Calculated properties

At the r2SCAN+rVV10 level, SeF (P1) shows a gap slope with pressure of -238 meV/GPa, a theoretical gap slope with log volume of 2.52 eV, a theoretical least direct gap slope with log volume of 2.26 eV and a hydrostatic bulk modulus of 10.6 GPa. According to r²SCAN, the Ta-Nb-Rh-Sn compound TaNbRh2Sn2 (Pm) has an electrons per atom (filled shells, Ta 5d) of 3.8, a band centre from the valence band top (filled shells, Ta 5d) of -1.85 eV, an electrons per atom (filled shells, Nb 4d) of 4.1, a band centre from the valence band top (filled shells, Nb 4d) of -1.76 eV, an electrons per atom (filled shells, Rh 4d) of 8.3 and a band centre from the valence band top (filled shells, Rh 4d) of -2.81 eV. At the r²SCAN level, RuPS (P2_1) shows a bulk over shear modulus of 1.44, a longitudinal sound speed of 7.59 km/s, a transverse sound speed of 4.55 km/s, a mean sound speed of 5.04 km/s, a Debye temperature of 607 K and a minimum lattice thermal conductivity of 1.5 W/(m K). According to r²SCAN, Nb8RhSi2Sb4 (I-42m) has an electrons per atom (filled shells, Sb 5s) of 1.4, a band centre from the Fermi level (filled shells, Sb 5s) of -10.68 eV, an electrons per atom (filled shells, Sb 5p) of 3.4 and a band centre from the Fermi level (filled shells, Sb 5p) of -4.17 eV. According to r²SCAN, the La-Mg-Sn compound La4MgSn12 (Im-3m) has a unscreened plasma energy of free electrons of 4.16 eV, a lowest plasmon of 13.16 eV, a plasmonic quality −ε1/ε2 at 633 nm of 0.56, a sunlight absorbed by an opaque piece of 27 %, a daylight through a 10 nm film of 19 % and a mean interband ε2 from 800 to 2500 nm of 70. At the r²SCAN level, the Ba-Au-Zn-Bi compound Ba2Au3Zn4Bi (P-4m2) shows a plasma frequency of 3.39 eV, a rms Fermi velocity of 5.22 ×10⁵ m/s, a resistivity times mean free path of 24.8 ×10⁻¹⁶ Ω m², a lowest plasma frequency of 1.61 eV, a highest plasma frequency of 3.99 eV and a resistivity times mean free path along best axis of 18.1 ×10⁻¹⁶ Ω m². According to r2SCAN + SOC, Sr7Pd4O15 (strontium palladium oxide) (Pc) has a r2SCAN gap with the coupling of 1.43 eV. According to r2SCAN+rVV10, Cs2Hg2SnCl4 (cesium mercury tin chloride) (I4/mmm) has a reflectance (450 nm) of 19 %, a reflectance (550 nm) of 41 %, a reflectance (633 nm) of 42 % and a reflectance (650 nm) of 42 %. At the r²SCAN level, Hg2Mo2O7 (mercury molybdenum oxide) (P-1) shows an elastic constant (C45) of -4.2 GPa, an elastic constant (C46) of 0.0 GPa and an elastic constant (C56) of -3.2 GPa. At the r²SCAN level, Li2RhIn (F-43m) shows a shear modulus of 26.7 GPa, a Young's modulus of 71.9 GPa, a Poisson ratio of 0.35, a density of 6.26 g/cm³, a hydrostatic bulk modulus of 77.9 GPa and a universal anisotropy index of 3.1. At the r²SCAN level, CaLa3Ge2 (Pmc21) shows a states at the Fermi level per eV per atom of its element (Ca 3d) of 0.23, a states at the Fermi level per eV per atom of its element (La 5d) of 0.60, a states at the Fermi level per eV per atom of its element (La 4f) of 0.059, a states at the Fermi level per eV per atom of its element (Ge 4s) of 0.013 and a states at the Fermi level per eV per atom of its element (Ge 4p) of 0.15. At the r²SCAN level, Sr2Pt6GeSi (C2/m) shows a colour CIELAB (L*) of 78, a colour CIELAB (a*) of 1, a colour CIELAB (b*) of 1 and a colour CIELAB (C*) of 2. According to r²SCAN, Mg2HfPd3 (Cmmm) has a mean Bader charge (Mg) of 1.58 e, a mean Bader charge (Hf) of 1.65 e and a mean Bader charge (Pd) of -1.61 e. According to r²SCAN, Sr2Pt3ZnSi4 (P-4m2) has a mean Bader charge (Sr) of 1.38 e, a mean Bader charge (Pt) of -1.67 e, a mean Bader charge (Zn) of 0.16 e and a mean Bader charge (Si) of 0.52 e. At the r2SCAN+rVV10 level, Cs4InSbCl12 (P4/mmm) shows a field gradient Vzz (Cs) of -2.67 ×10²¹ V/m², a field gradient's asymmetry (Cs) of 0.41, a quadrupole coupling size (Cs) of 0.221 MHz, a highest NQR line (Cs) of 0.047 MHz, a field gradient Vzz (In) of 1.24 ×10²¹ V/m² and a field gradient's asymmetry (In) of 0.00. According to r²SCAN, RhIr2Cu (C2/m) has a colour CIELAB (L*) of 89, a colour CIELAB (a*) of 0.00, a colour CIELAB (b*) of 3 and a colour CIELAB (C*) of 3. According to r²SCAN, CaNi2Si (calcium nickel silicide) (P6_3/mmc) has a wavelength (dip in reflectance) of 550 nm and a reflectance (dip in reflectance) of 43 %. According to r²SCAN, Ir-193 Mossbauer data on Zr-W-Ir compound Zr6WIr5 (Immm) has a mean isomer shift against Ir metal of 1.51 mm/s. At the r²SCAN level, BaSn(IO3)6 (R3) shows a volume of 16.2 Å³/atom. At the r2SCAN shifted to the HSE06 gap level, Ho3YN4 (holmium yttrium nitride) (Pm-3m) (remark: 4f levels left out) shows a refractive index at long wavelengths of 3.01, an electronic permittivity of 9.04, a refractive index at 589 nm of 2.96, an onset of direct absorption at 1 per μm of 1.31 eV, a theoretical onset above band gap of 0.36 eV and an onset of direct absorption at 10 per μm of 1.46 eV. At the r²SCAN level, the Sc-Mg-Zr compound Sc3Mg12Zr (P4/mmm) shows a resistivity times mean free path along worst axis of 19.3 ×10⁻¹⁶ Ω m². According to r2SCAN + SOC, formic acid (CH2O2) has a valence spin splitting of 7 meV and a conduction spin splitting of 0.00 meV. At the r²SCAN level, Mg2CoIr5B2 (magnesium cobalt iridium boride) (P4/mbm) shows a shear modulus of 103 GPa, a Young's modulus of 271 GPa, a Poisson ratio of 0.31, a density of 14.2 g/cm³, a hydrostatic bulk modulus of 236 GPa and a universal anisotropy index of 0.41. At the r²SCAN level, Hf2TiSe4 (hafnium titanium selenide) (C2/m) shows a quadrupole coupling size (Ti) of 15.4 MHz and a highest NQR line (Ti) of 3.10 MHz. According to r²SCAN, the Y-Mn-Ni compound YMnNi4 (Cmmm) has an electrons per atom (filled shells, Y 4d) of 2.3, a band centre from the Fermi level (filled shells, Y 4d) of -2.58 eV, an electrons per atom (filled shells, Mn 3d) of 5.7, a band centre from the Fermi level (filled shells, Mn 3d) of -2.71 eV, an electrons per atom (filled shells, Ni 3d) of 8.9 and a band centre from the Fermi level (filled shells, Ni 3d) of -1.85 eV. At the r²SCAN level, the Y-Mg-Ag-Au compound Y3Mg3AgAu2 (P-62m) shows a bulk modulus of 72 GPa. According to r²SCAN, the Fe-Co-Al compound Fe2Co2Al (R-3m) has a bulk modulus of 175 GPa. At the r²SCAN level, Sc2InSe (scandium indium selenide) (R3m) shows an elastic constant (C11) of 115 GPa, an elastic constant (C12) of 41.3 GPa, an elastic constant (C13) of 54.5 GPa, an elastic constant (C33) of 127 GPa, an elastic constant (C44) of 49.4 GPa and an elastic constant (C14) of -5.8 GPa. At the r²SCAN level, Ba2Au2Al6Si3 (barium gold aluminum silicide) (I4mm) shows a theoretical band gap of 0.00 eV. At the r²SCAN level, MgPd5Al (P4/mmm) shows a colour CIELAB (L*) of 80, a colour CIELAB (a*) of -1, a colour CIELAB (b*) of 3 and a colour CIELAB (C*) of 3. At the r2SCAN+rVV10 level, HfZrBiSb (hafnium zirconium bismuth antimonide) (P-6m2) (remark: metallic, and in good metals electrons carry most of the heat) shows a bulk over shear modulus of 2.14, a longitudinal sound speed of 4.02 km/s, a transverse sound speed of 2.16 km/s, a mean sound speed of 2.41 km/s, a Debye temperature of 245 K and a minimum lattice thermal conductivity of 0.54 W/(m K). At the r²SCAN level, the La-Zn-In compound La4ZnIn2 (R-3m) shows an electrons per atom (filled shells, In 5s) of 1.2, a band centre from the Fermi level (filled shells, In 5s) of -5.28 eV, an electrons per atom (filled shells, In 5p) of 2.3 and a band centre from the Fermi level (filled shells, In 5p) of -1.16 eV.